First-principles data

CdThTeO6 [P-31c] by r2SCAN -> formation energy -2.16 eV atom⁻¹
C15H7N3S2 [P21/m] by r²SCAN+rVV10 -> formation energy 0.22 eV atom⁻¹
ScRhGe [Ima2] by r2SCAN -> formation energy -1.06 eV atom⁻¹
TlFe3(CO3)4 [C2] by r²SCAN+U -> formation energy -1.51 eV atom⁻¹
Zr3Ru2Ga4 [C2/m] by r2SCAN -> formation energy -0.59 eV atom⁻¹
Pt2PdIn [P4/mmm] by r2SCAN -> formation energy -0.45 eV atom⁻¹
Ba2NiCl6 [P21/c] by r²SCAN+U+rVV10 -> formation energy -2.31 eV atom⁻¹
MgHfCuAu [F-43m] by r2SCAN -> formation energy -0.38 eV atom⁻¹
Fe3GaAs [P-6m2] by r2SCAN -> formation energy -0.07 eV atom⁻¹
NbCuGa [P21/m] by r2SCAN -> formation energy -0.22 eV atom⁻¹
YPdSn2 [P4/nmm] by r2SCAN -> formation energy -0.71 eV atom⁻¹
BaCuF5 [C2/m] by r2SCAN -> formation energy -2.79 eV atom⁻¹
KMgPO4 [P21/c] by r2SCAN -> formation energy -2.72 eV atom⁻¹
Na2SrNpTe4 [P2/m] by r²SCAN+rVV10 -> formation energy -1.34 eV atom⁻¹
Cs3Hf2P5S18 [Cc] by r²SCAN+rVV10 -> formation energy -0.94 eV atom⁻¹
YIrGaAl4 [P4/mmm] by r2SCAN -> formation energy -0.71 eV atom⁻¹
Zr5Ga2Sn [I4/mcm] by r2SCAN -> formation energy -0.59 eV atom⁻¹
Al5Sb3Po3 [Pmm2] by r²SCAN+rVV10 -> formation energy -0.24 eV atom⁻¹
FeCoPt [I4mm] by r2SCAN -> formation energy -0.20 eV atom⁻¹
Y3Zn8 [Immm] by r2SCAN -> formation energy -0.40 eV atom⁻¹
magnesium scandium sulfide (MgSc2S4) [Pnma] by r2SCAN -> formation energy -2.00 eV atom⁻¹
Cs2CeAs2O6 [C2/m] by r²SCAN+rVV10 -> formation energy -2.19 eV atom⁻¹
La2RhAuC [P4/mmm] by r2SCAN -> formation energy -0.64 eV atom⁻¹
Yb2BeSi3 [Fmmm] by r2SCAN -> formation energy -0.62 eV atom⁻¹